Simulation summary

We ran SevenNet-l3i5+D3(BJ) (machine-learned potential) on GeO8SiZr2 (#119) and found that its elastic constant C44 is 79.54 GPa, its Poisson's ratio (Hill average) is 0.320, its longitudinal speed of sound in a polycrystal is 8.065 km/s, its transverse speed of sound in a polycrystal is 4.148 km/s and its elastic Debye temperature is 611.1 K. We ran PET-OMat-S (machine-learned potential) on AgCuIn4Ni6 (#139) and found that its elastic constant C44 is 57.43 GPa, its Poisson's ratio (Hill average) is 0.413, its longitudinal speed of sound in a polycrystal is 4.106 km/s, its transverse speed of sound in a polycrystal is 1.579 km/s and its elastic Debye temperature is 218.0 K. We ran PBEsol on As4Ga7PSb2 (#160) and found that its elastic constant C44 is 34.32 GPa, its Poisson's ratio (Hill average) is 0.253, its Vickers hardness (empirical estimate) is 5.700 GPa, its longitudinal speed of sound in a polycrystal is 4.655 km/s, its transverse speed of sound in a polycrystal is 2.677 km/s and its elastic Debye temperature is 307.2 K. When vanadium monosulfide (#109) is calculated with MACE-MPA-0 (machine-learned potential), the elastic constant C44 is 83.07 GPa, the Poisson's ratio (Hill average) is 0.266, the longitudinal speed of sound in a polycrystal is 7.275 km/s, the transverse speed of sound in a polycrystal is 4.105 km/s and the elastic Debye temperature is 578.3 K. We ran PBEsol on SeSiTi (#129) and found that its elastic constant C44 is 95.44 GPa, its Poisson's ratio (Hill average) is 0.209, its longitudinal speed of sound in a polycrystal is 6.632 km/s, its transverse speed of sound in a polycrystal is 4.021 km/s and its elastic Debye temperature is 527.7 K. When CrZr6 (#148) is calculated with PET-OMat-S (machine-learned potential), the elastic constant C44 is 10.43 GPa, the Poisson's ratio (Hill average) is 0.435, the longitudinal speed of sound in a polycrystal is 3.909 km/s, the transverse speed of sound in a polycrystal is 1.326 km/s and the elastic Debye temperature is 161.3 K. We ran PET-OMat-S (machine-learned potential) on RuRhCo2Al4 (I4/mmm) and found that its elastic constant C44 is 121.7 GPa, its Poisson's ratio (Hill average) is 0.243, its longitudinal speed of sound in a polycrystal is 6.860 km/s, its transverse speed of sound in a polycrystal is 3.997 km/s and its elastic Debye temperature is 567.4 K. When Cd6HgTe7 (#160) is calculated with Stillinger-Weber (force field), the elastic constant C44 is 17.31 GPa, the Poisson's ratio (Hill average) is 0.305, the longitudinal speed of sound in a polycrystal is 3.317 km/s, the transverse speed of sound in a polycrystal is 1.756 km/s and the elastic Debye temperature is 180.5 K. We ran SevenNet-l3i5 (machine-learned potential) on CaCdPH (P63mc) and found that its elastic constant C44 is 28.12 GPa, its Poisson's ratio (Hill average) is 0.283, its longitudinal speed of sound in a polycrystal is 4.714 km/s, its transverse speed of sound in a polycrystal is 2.595 km/s and its elastic Debye temperature is 321.3 K. When Cu2MgPbSe4 (#82) is calculated with PET-OMAD-S (machine-learned potential), the elastic constant C44 is 24.13 GPa, the Poisson's ratio (Hill average) is 0.368, the longitudinal speed of sound in a polycrystal is 3.616 km/s, the transverse speed of sound in a polycrystal is 1.651 km/s and the elastic Debye temperature is 191.3 K. When Cl4CuLi3 (#160) is calculated with PET-MAD-S 1.6+D3(BJ) (machine-learned potential), the elastic constant C44 is 8.10 GPa, the Poisson's ratio (Hill average) is 0.367, the longitudinal speed of sound in a polycrystal is 4.379 km/s, the transverse speed of sound in a polycrystal is 2.006 km/s and the elastic Debye temperature is 250.0 K. We ran EAM (force field) on Co4Ti5W (#123) and found that its elastic constant C44 is 90.45 GPa, its Poisson's ratio (Hill average) is 0.352, its longitudinal speed of sound in a polycrystal is 5.268 km/s, its transverse speed of sound in a polycrystal is 2.520 km/s and its elastic Debye temperature is 343.8 K. When GeRa2SiSr2 (#115) is calculated with PBEsol, the elastic constant C44 is 6.75 GPa, the Poisson's ratio (Hill average) is 0.300, the longitudinal speed of sound in a polycrystal is 2.737 km/s, the transverse speed of sound in a polycrystal is 1.463 km/s and the elastic Debye temperature is 141.7 K. When Cs2F5KOSn (#107) is calculated with SevenNet-l3i5+D3(BJ) (machine-learned potential), the elastic constant C44 is 12.79 GPa, the Poisson's ratio (Hill average) is 0.277, the longitudinal speed of sound in a polycrystal is 3.372 km/s, the transverse speed of sound in a polycrystal is 1.873 km/s and the elastic Debye temperature is 228.7 K. When HgLiRbSe2 (#119) is calculated with SevenNet-0 (machine-learned potential), the elastic constant C44 is 5.01 GPa, the Poisson's ratio (Hill average) is 0.307, the longitudinal speed of sound in a polycrystal is 2.346 km/s, the transverse speed of sound in a polycrystal is 1.237 km/s and the elastic Debye temperature is 135.4 K. When Fe2PdTi3 (#123) is calculated with EAM (force field), the elastic constant C44 is 89.68 GPa, the Poisson's ratio (Hill average) is 0.370, the longitudinal speed of sound in a polycrystal is 5.301 km/s, the transverse speed of sound in a polycrystal is 2.407 km/s and the elastic Debye temperature is 328.1 K. When Al3Te2 (#166) is calculated with MACE-MPA-0 (machine-learned potential), the elastic constant C44 is 24.33 GPa, the Poisson's ratio (Hill average) is 0.275, the longitudinal speed of sound in a polycrystal is 3.923 km/s, the transverse speed of sound in a polycrystal is 2.187 km/s and the elastic Debye temperature is 250.5 K. We ran PET-MAD-S 1.6 (machine-learned potential) on Au3Nb2 (#139) and found that its elastic constant C44 is 67.67 GPa, its Poisson's ratio (Hill average) is 0.334, its longitudinal speed of sound in a polycrystal is 3.939 km/s, its transverse speed of sound in a polycrystal is 1.968 km/s and its elastic Debye temperature is 253.1 K. We ran PET-OMat-S (machine-learned potential) on Ta5Sn2C3 (R-3m) and found that its elastic constant C44 is 99.83 GPa, its Poisson's ratio (Hill average) is 0.297, its longitudinal speed of sound in a polycrystal is 4.760 km/s, its transverse speed of sound in a polycrystal is 2.557 km/s and its elastic Debye temperature is 346.1 K. We ran MACE-MPA-0 (machine-learned potential) on CuO4Sc2 (#139) and found that its elastic constant C44 is 2.32 GPa and its Poisson's ratio (Hill average) is 0.367. When CdHg4Se2Te3 (#160) is calculated with MACE-MPA-0 (machine-learned potential), the elastic constant C44 is 11.83 GPa, the Poisson's ratio (Hill average) is 0.334, the longitudinal speed of sound in a polycrystal is 2.816 km/s, the transverse speed of sound in a polycrystal is 1.406 km/s and the elastic Debye temperature is 144.3 K. We ran rigid-ion Morse (force field) on O10Si3Sr4 (#139) and found that its elastic constant C44 is 84.72 GPa, its Poisson's ratio (Hill average) is 0.328, its longitudinal speed of sound in a polycrystal is 7.131 km/s, its transverse speed of sound in a polycrystal is 3.609 km/s and its elastic Debye temperature is 536.7 K. When In4P2AsSb (P3m1) is calculated with optPBE-vdW, the elastic constant C44 is 19.03 GPa, the Poisson's ratio (Hill average) is 0.296, the Vickers hardness (empirical estimate) is 3.337 GPa, the longitudinal speed of sound in a polycrystal is 3.921 km/s, the transverse speed of sound in a polycrystal is 2.110 km/s and the elastic Debye temperature is 225.7 K. When Cd2InTaO6 (R3) is calculated with PET-OMat-S (machine-learned potential), the elastic constant C44 is 60.66 GPa, the Poisson's ratio (Hill average) is 0.323, the longitudinal speed of sound in a polycrystal is 5.442 km/s, the transverse speed of sound in a polycrystal is 2.784 km/s and the elastic Debye temperature is 394.5 K. We ran EAM (force field) on Al2Ni3PdTa2 (#156) and found that its elastic constant C44 is 26.28 GPa, its Poisson's ratio (Hill average) is 0.409, its longitudinal speed of sound in a polycrystal is 3.905 km/s, its transverse speed of sound in a polycrystal is 1.533 km/s and its elastic Debye temperature is 208.9 K. When Al2As5In4P (#156) is calculated with PET-OMat-S+D3(BJ) (machine-learned potential), the elastic constant C44 is 24.51 GPa, the Poisson's ratio (Hill average) is 0.296, the Vickers hardness (empirical estimate) is 4.354 GPa, the longitudinal speed of sound in a polycrystal is 4.512 km/s, the transverse speed of sound in a polycrystal is 2.429 km/s and the elastic Debye temperature is 272.5 K. When F6LiTiTl (#149) is calculated with SevenNet-0 (machine-learned potential), the elastic constant C44 is 12.10 GPa, the Poisson's ratio (Hill average) is 0.303, the longitudinal speed of sound in a polycrystal is 3.119 km/s, the transverse speed of sound in a polycrystal is 1.657 km/s and the elastic Debye temperature is 215.0 K. When AuFeRh (#129) is calculated with MACE-MPA-0 (machine-learned potential), the elastic constant C44 is 60.65 GPa, the Poisson's ratio (Hill average) is 0.356, the longitudinal speed of sound in a polycrystal is 4.141 km/s, the transverse speed of sound in a polycrystal is 1.958 km/s and the elastic Debye temperature is 266.1 K. When Cs4RbKSb2 (P-6m2) is calculated with PET-MAD-S 1.6 (machine-learned potential), the elastic constant C44 is 5.83 GPa, the Poisson's ratio (Hill average) is 0.207, the longitudinal speed of sound in a polycrystal is 2.385 km/s, the transverse speed of sound in a polycrystal is 1.450 km/s and the elastic Debye temperature is 127.2 K. When GaPd4Pt4 (#139) is calculated with MACE-MPA-0 (machine-learned potential), the elastic constant C44 is 87.69 GPa, the Poisson's ratio (Hill average) is 0.374, the longitudinal speed of sound in a polycrystal is 4.202 km/s, the transverse speed of sound in a polycrystal is 1.882 km/s and the elastic Debye temperature is 254.7 K. We ran MACE-MPA-0 (machine-learned potential) on As3KMg4 (#166) and found that its elastic constant C44 is 14.68 GPa, its Poisson's ratio (Hill average) is 0.279, its longitudinal speed of sound in a polycrystal is 4.372 km/s, its transverse speed of sound in a polycrystal is 2.423 km/s and its elastic Debye temperature is 271.8 K. When USn3 (Pm-3m) is calculated with PBEsol (remark: not the ground state), the elastic constant C44 is 57.27 GPa, the Poisson's ratio (Hill average) is 0.287, the longitudinal speed of sound in a polycrystal is 3.606 km/s, the transverse speed of sound in a polycrystal is 1.970 km/s and the elastic Debye temperature is 228.6 K. In the lab, it shows a Debye temperature of 195 K (Cu3Au type, calorimetric).